{"formula": "clean Ge(100)-p(2×2) with buckled dimers", "case": "N atom (in C6H18N3Ti; bonded to 2 C and Ti; one of 2 alike) of the adsorbed product of the step Ti(NMe2)4 → Ti(NMe2)3* + NMe2*, adsorbed at an areal density of 0.78/nm²", "xc": "r2SCAN on r2SCAN+rVV10 geometries", "remark": "the product may have lower forms", "net Bader charge of the nitrogen atom in the ground state [e]": -1.23, "Bader charge of N with the core hole (hole charge included) [e]": -1.19, "adsorbate Bader electron gain in the core-hole state (overstates charge transfer)": 0.41, "highest minus lowest initial-state N 1s core-level shift (CLS) among like atoms [eV]": 0.08}
{"formula": "hexagonal La2O3", "sg": "P-3m1", "case": "Zr on La's site next to interstitial O, charge 0, spin 1/2, about Cs symmetry, nucleus: La with 7 O at 2.33 to 2.91 Å, 5.29 Å from the atom with the most spin", "xc": "PBEsol on HSE06 geometries", "remark": "this charge is never the stable one; the isotropic part lacks core polarization", "¹³⁹La isotropic hyperfine coupling constant [MHz]": -4.79, "anisotropic ¹³⁹La hyperfine coupling constant b (A∥ = a + 2b) [MHz]": 0.32}
{"formula": "AlN(0001) slab with F at three per four uppermost Al atoms, after 1.0 N per nm² were each swapped for 3 F", "case": "removal of one surface atom as AlF3(g), periodic surface cell, 1.00 nm² in area", "xc": "r2SCAN+rVV10", "remark": "not checked against measurements; a rebuilt layer, which a real surface needn't reach; an upper bound; the polar slab has an unscreened field", "ΔE_removal at the most favorable site found, with any ligands drawn from the surface [eV]": 5.27}
{"formula": "α-cristobalite SiO2(101) surface with 4.9 single silanol groups/nm²", "case": "reaction O-WCl5* + H2O → O-WCl4(OH)* + HCl (co-reactant's ligand exchange; following O-H* + WCl6 → O-WCl5* + HCl; the grafted W is bonded to one O of the surface), simulation box cross-sectional area: 1.63 nm2", "xc": "transition-state theory on HSE06-D3(BJ)//r2SCAN+rVV10", "remark": "r2SCAN+rVV10 missed its lab check on barriers", "log10 of the gas-surface reaction rate per available site (s⁻¹) at a reactant partial pressure of 1 Torr and 100 °C": -6.4, "log10 of the gas-surface reaction rate per available site (s⁻¹) at a reactant partial pressure of 1 Torr and 200 °C": -4.8, "log10 of the gas-surface reaction rate per available site (s⁻¹) at a reactant partial pressure of 1 Torr and 300 °C": -3.7, "log10 of the gas-surface reaction rate per available site (s⁻¹) at a reactant partial pressure of 1 Torr and 400 °C": -2.9, "log10 surface reaction rate constant (s⁻¹, from the adsorbed state, 100 °C)": -5.1, "log10 surface reaction rate constant (s⁻¹, from the adsorbed state, 200 °C)": -1.4}
{"formula": "short-circuited TiN(111)/Pca2_1-ZrO2(001)/TiN(111) heterostructure with each electrode terminated by its Ti plane", "case": "8 cation planes thick, rock-salt TiN strained to fit the film, abrupt single-domain model, polarization counted from cubic fluorite, with 1/2 O added and 1/2 H added for each outermost cation at its top interface, polarized away from the top interface, planes counted from the interface that the polarization points away from", "xc": "r2SCAN+rVV10", "remark": "not checked against measurements", "out-of-plane polar cation–anion displacement in cation layer 7 [Å]": 0.23}
{"formula": "amorphous In-Ga-Zn oxide (In:Ga:Zn = 3:1:1)", "case": "Zn atom (bonded to 4 O; 4.00 Å from the defect) at an O vacancy holding two H (charge +2; as one H on metal and a hydroxyl; the missing O was bonded to 4 In; nearest metals In at 2.1 Å, In at 2.5 Å, In at 2.6 Å, In at 3.1 Å and In at 3.7 Å)", "xc": "LAK on r2SCAN geometries", "remark": "such values missed their lab check; a learned potential made the glass", "electric quadrupole interaction constant C_Q(⁶⁷Zn) [MHz]": 20.3}
{"formula": "adsorption structure of CF on unterminated cubic TaN(100), distorted", "case": "coverage 0.65 per nm², reacted: split into C (on N and Ta) and F (on Ta), 1 C-F bond opened", "xc": "vdW-DF2", "remark": "the same calculation in r2SCAN+rVV10 missed its lab check; the clean slab has a lower form in this method; the thin slab distorts; the surface is metastable, as it has a lower form; other products may be lower", "adsorption energy of the reacted state relative to the gas-phase molecule (negative if exothermic) [eV]": -6.78}
{"formula": "capacitor at V = 0 (film: wurtzite Al0.67Sc0.33N (0001), both electrodes: TiN (111) with Ti termination)", "case": "8 cation planes thick, ordered alloy with zigzag chains of the rarer cation, rock-salt TiN strained to fit the film, abrupt single-domain model, with Ta in place of the metal of the electrode's first plane at its top interface, polarized toward the top interface, at the interface that the polarization points away from", "xc": "r2SCAN+rVV10", "remark": "not checked against measurements; the electrode is strained by up to 5.6%", "area-normalised count of contacts from film nitrogen to electrode titanium [per nm²]": 25.3, "smallest interatomic separation between film-side N and electrode-side Ti [Å]": 2.22, "average N(film)–Ti(electrode) contact distance [Å]": 2.29, "area-normalised count of contacts from film aluminum to electrode titanium [per nm²]": 14.5, "smallest interatomic separation between film-side Al and electrode-side Ti [Å]": 2.62, "average Al(film)–Ti(electrode) contact distance [Å]": 2.86}
{"formula": "amorphous Ga-Zn oxide (Ga:Zn = 1:5)", "case": "O atom (bonded to 4 Zn at 1.94 to 1.99 Å), defect-free, quenched sample 7", "xc": "LAK on r2SCAN geometries", "remark": "such values missed their lab check; a learned potential made the glass", "¹⁷O C_Q [MHz]": 2.06}
{"formula": "glassy Si2N2O", "case": "reaction Si-O + H2S → Si-SH + H-O of one molecule with one Si-O bond, representative scissile bond of 1.64 Å, attacked Si center bearing 1 O and 3 N, departing O 2-fold coordinated by Si with a bond angle of 133°", "xc": "transition-state theory on r2SCAN+rVV10", "remark": "not checked against measurements; a learned potential made the glass; other bonds change too; may be several orders of magnitude too high; includes the molecule's move from another atom, where it may react more easily; the attacked bond doesn't fully break; no tunnelling or back reaction", "log10 rate coefficient (s⁻¹, molecule already at the bond, 25 °C)": -22.6}
{"formula": "one H atom on free-standing single-layer 1H-MoS2 bearing one top-face O-for-S substitution", "case": "where it settles when brought in from above", "xc": "r2SCAN+rVV10", "highest harmonic normal-mode frequency of the guest with all host atoms fixed [cm⁻¹]": 3646, "2nd highest harmonic vibrational frequency of the guest (sheet fixed) [cm⁻¹]": 734, "3rd highest harmonic wavenumber of the guest with the sheet frozen [cm⁻¹]": 683}
{"formula": "rhombohedral InSe", "case": "Te-for-Se substitution (Te(Se)), 3a site, 3-fold coordinated by In, average neighbour distance 2.65 Å, at the chemical potentials giving the lowest formation energy, μ_Te = -0.88 eV and μ_Se = -1.31 eV referenced to the elements", "xc": "r2SCAN+rVV10 with HSE06 band edges", "remark": "not checked against measurements", "energy of formation for net charge 0 with the electron chemical potential at the VBM [eV]": 0.09, "defect formation energy with EF halfway between the VBM and CBM [eV]": 0.09}
{"formula": "rutile TiO2", "sg": "P42/mnm", "case": "vanadium (V, which isn't a vacancy) on Ti's site, charge -1, spin 1, about D2h symmetry", "xc": "r2SCAN on HSE06 geometries", "net unpaired spin on all oxygen atoms combined [electrons]": 0.06, "net unpaired spin on all titanium atoms combined [electrons]": 0.23, "net unpaired spin on all vanadium atoms combined [electrons]": 1.71}
{"formula": "MgZnO2", "sg": "Pmc2_1, No. 26", "case": "La-for-Zn substitution (La(Zn)), chemically ordered alloy, growth conditions giving the lowest formation energy, Δμ(La) = -4.26 eV, Δμ(Zn) = 0 eV with respect to elemental La and Zn", "xc": "r2SCAN with HSE06 band edges + a hydrogenic model with r2SCAN's band mass", "remark": "the host itself is unstable; the chemical potentials are unsure; not converged with the cell's size; not checked against measurements", "energy of formation for net charge 0 with the electron chemical potential at the VBM [eV]": 2.29}
{"formula": "Ga3AlP4", "sg": "P-43m, No. 215", "case": "B at an interstitial site (B(i)), ordered phase of the alloy", "xc": "r2SCAN with HSE06 band edges", "remark": "a lower state may be missing; a charge may not be stable; such peaks were too low in GaN", "free-to-bound emission peak (radiative hole capture, initial q = 0) [eV]": 1.39}
{"formula": "amorphous In-Zn oxide (In:Zn = 2:1)", "case": "In atom (bonded to 6 O; to 5 O without the defect; 2.63 Å from the defect) at interstitial H (charge +1; as a hydroxyl; nearest metals In at 2.6 Å, In at 2.6 Å, In at 2.6 Å, In at 2.7 Å and Zn at 2.8 Å)", "xc": "LAK on r2SCAN geometries", "remark": "such values missed their lab check, which had only other elements; a learned potential made the glass; includes a lasting rearrangement of the glass", "¹¹⁵In quadrupole coupling C_Q (eQV_zz/h) [MHz]": 111}
{"formula": "non-crystalline silicon oxycarbide containing 9 atom % C but no H (simulation cell Si42C10O64)", "case": "reaction Si-O + HBr → Si-Br + H-O of one molecule with one Si-O bond, single typical site: bond length 1.63 Å, Si under attack with 4 O neighbors, departing O with 2 Si neighbors and a bond angle of 134°", "xc": "transition-state theory on r2SCAN+rVV10", "remark": "not checked against measurements; the glass is a bond-switching model; the attacked bond doesn't fully break; no tunnelling or back reaction", "lg A at 900 °C (prefactor A in s⁻¹, incl. ZPVE contribution)": 11.4}
{"formula": "pristine am-Al2O3 surface", "case": "Ga atom (bonded to 2 C, and to O of the surface) of intact adsorbed GaMe3, adsorbed at an areal density of 0.90/nm²", "xc": "HSE06 ΔSCF on r2SCAN+rVV10 geometries", "remark": "its lab check passed, but had no case like this; one small patch, and a learned potential made the glass; partly dissociated, with a bond stretched by over 18%; its calibration, in a metal, may not carry over; at best metastable, as a reacted form is lower", "Ga 2p3/2 BE (vs. E_vac of the adsorbate-free surface, one-point calibration to experiment) [eV]": 1123.33}
{"formula": "a-SiOCN (11 at.% H, Si40O40N18C10H14 supercell)", "case": "reaction Si-O + HBr → Si-Br + H-O of one molecule with one Si-O bond, product state for one 1.63 Å Si–O bond chosen for a low-energy transition state, attacked Si bonded to 4 O, leaving O bonded to 2 Si with a bond angle of 144°", "xc": "r2SCAN+rVV10", "remark": "the glass is a bond-switching model", "r(Si_attacked–O_leaving) [Å]": 2.92, "r(Si_attacked–Br_molecule) [Å]": 2.24, "separation between the incoming molecule's Br and the transferred H [Å]": 2.85, "leaving O–transferred H separation [Å]": 0.97}
{"formula": "zinc-blende InP", "sg": "F-43m", "case": "O on P's site next to interstitial H, charge +1, spin 1/2, about C3v symmetry, nucleus: P with 4 In at 2.54 to 2.56 Å, 3.98 Å from the atom with the most spin, mean of 3 alike", "xc": "PBEsol on HSE06 geometries", "remark": "this charge is never the stable one; the isotropic part lacks core polarization; in a test radical the isotropic part was over 25% off the all-electron value", "isotropic ³¹P hyperfine coupling constant [MHz]": 43.5, "b(³¹P) (A∥ = a + 2b) [MHz]": 16.6}
{"formula": "non-crystalline Ga2O3", "case": "Ga atom (with a share of the trapped electrons; neighbours O at 1.86, 1.88 and 2.12 Å; nearest metal Ga at 2.37 Å; 1.75 Å from the defect) at an O vacancy with one H 3.0 Å away (charge -1; as H on metal; the missing O was bonded to 3 Ga; the metals nearest to the vacant site are Ga at 1.0 Å, Ga at 1.8 Å, Ga at 2.5 Å, Ga at 3.0 Å and Ga at 3.2 Å)", "xc": "r2SCAN", "remark": "such values missed their lab check; a learned potential made the glass; metals trap two of the electrons; includes a lasting rearrangement of the glass", "⁷¹Ga quadrupolar coupling constant C_Q [MHz]": -33.7, "EFG asymmetry parameter η": 0.89}
{"formula": "the reaction O2* → 2 O* on Rh(211) precovered with 1.7 (Cp) per nm²", "case": "1.78 nm² cell", "xc": "r2SCAN+rVV10//rev-vdW-DF2", "remark": "the same calculation in rev-vdW-DF2 missed its lab check on clean surfaces' barriers; it may split as it lands; the search may have missed a lower arrangement of the layer; the slab's lower magnetic state isn't used", "activation energy (Ea) relative to the adsorbed reactant state [eV]": 0.29}
{"formula": "a 3-atom Mg cluster on Ir(111)", "case": "lowest form found, unreacted with the surface", "xc": "r2SCAN+rVV10", "remark": "this method missed its lab check", "Eb = [n E_adatom/slab − E_cluster/slab − (n − 1) E_slab]/n [eV]": -0.08, "dissociation energy for loss of one atom as an isolated adatom [eV]": -0.05, "excess energy per atom relative to the bulk metal [eV]": -1.10, "binding energy per atom relative to free atoms (positive = bound) [eV]": 2.91}
{"formula": "amorphous oxide of In and Zn in the atomic ratio 1:5", "case": "Zn atom (bonded to 4 O and 1 H; to 4 O without the defect; 2.11 Å from the defect) at interstitial H (charge -1; as H on metal; nearest metals Zn at 1.7 Å, Zn at 1.7 Å, Zn at 2.1 Å, Zn at 2.6 Å and In at 3.1 Å)", "xc": "LAK on r2SCAN geometries", "remark": "such values missed their lab check; a learned potential made the glass; usually not the lowest form at this charge", "electric quadrupole interaction constant C_Q(⁶⁷Zn) [MHz]": 22.4}
{"formula": "beta-Si3N4", "sg": "P6_3/m, No. 176", "case": "Os-for-Si substitution (Os(Si)), charge +2, spin 1, about Cs symmetry, nucleus: Si with 4 N at 1.71 to 1.76 Å, 3.02 Å from the atom with the most spin, mean of 2 alike", "xc": "HSE06", "remark": "the ground state is unsure", "local spin population from Voronoi analysis [electrons]": 0.011, "spin-up minus spin-down s occupation in the atom's PAW sphere [electrons]": 0.001, "integrated p spin density inside the atomic PAW sphere [electrons]": 0.004, "atomic d spin population ρd (PAW sphere) [electrons]": 0.003}
{"formula": "single adsorbed gold atom on (0001)-oriented cobalt strained 3% in biaxial tension", "xc": "RPBE", "d(ad–Co), shortest, most stable site [Å]": 2.60, "adatom height at the lowest-energy site, relative to the outermost atom of the clean surface [Å]": 2.12, "net Bader charge at the lowest-energy adsorption site [e]": -0.36, "size of the adatom's Hirshfeld spin moment at its lowest-energy binding site [μ_B]": 0.11, "energy in the hcp hollow less that in the fcc hollow [eV]": -0.037}
{"formula": "the reaction Al(CH3)2Cl* → Al(CH3)Cl* + CH3* on Al-terminated γ-TiAl(110) precovered with 17.5 F per nm²", "case": "1.37 nm² cell", "xc": "rev-vdW-DF2", "remark": "this method missed its lab check on clean surfaces' barriers; the surface itself rearranges; the layer has a lower arrangement that the search missed; the barrier may be too high, as the path starts above the reactants' lowest state; the search may have missed a lower arrangement of the layer; may include a further rebuilding of the surface; DFT didn't follow the whole path", "activation energy (Ea) relative to the adsorbed reactant state [eV]": 1.23}
{"formula": "CuAl2", "sg": "I4/mcm, No. 140", "case": "randomly distributed substitutional Ge on Al sites, concentration 4% on the aluminum sublattice, 2.9 per 100 sites overall", "xc": "PBEsol", "atomic RMSD from ideal lattice sites [Å]": 0.03, "ε₁,max over all cells, relative to the perfect crystal at equal volume, ±2 points [%]": 0.8}
{"formula": "wurtzite ZnO", "sg": "P6_3mc, No. 186", "case": "Al–Cu complex (Al(Zn)–Cu(Zn)), lowest-energy configuration for each charge state", "xc": "HSEsol", "remark": "not checked against measurements", "min eig(Pij), elastic dipole tensor, q = +1, EF − E_VBM = 0 (positive for expansion) [eV]": -4.1, "middle principal elastic dipole moment at charge +1, Fermi level at VBM (sign convention: positive expands the crystal) [eV]": -2.0, "largest elastic dipole eigenvalue at charge +1, Fermi energy at the valence-band maximum (positive if the lattice expands) [eV]": -0.1}
{"formula": "O* on Ti(0001)", "case": "oxygen in the energetically favored site, area density 1.9 nm⁻²", "xc": "rev-vdW-DF2", "remark": "magnetic, but relaxed without spin", "ν_min(O) (lowest of 3 modes, fixed host) [cm⁻¹]": 398, "wavenumber ν̃ of the second highest of three localised oxygen vibrations in a static lattice [cm⁻¹]": 399, "O local vibrational mode (LVM) frequency, highest of three, host frozen [cm⁻¹]": 469}
{"formula": "clean (-111) face of ZrO2 in the monoclinic phase", "case": "Al atom (bonded to O and 2 C, and to O of the surface) of intact adsorbed AlMe2(OiPr), adsorbed at an areal density of 0.75/nm²", "xc": "HSE06 ΔSCF on r2SCAN+rVV10 geometries", "remark": "not checked against measurements", "ΔEb(Al 2p3/2) relative to the Al site with bonds to O and 2 C in an isolated Me2Al(OiPr) molecule [eV]": -1.17}
{"formula": "rhombohedral LaAlO3", "sg": "R-3c, No. 167", "case": "Mg–H complex (Mg(Al)–H(i)), lowest-energy configuration for each charge state", "xc": "HSE06", "remark": "rough, as the host's stress is far from linear; not checked against measurements", "relaxation volume ΔV_rel of the 0 charge state [Å^3]": 10.1, "dE_f/dε for biaxial strain in the (001) plane, tension positive, q = 0 [meV/%]": -233, "strain derivative of the defect formation energy for uniaxial stress along [100] (tensile strain positive), charge state 0, minimum over defect orientations [meV/%]": -78, "rate of change of the formation energy with uniaxial-stress tensile strain along [100], q = 0, highest value over orientations [meV/%]": -1}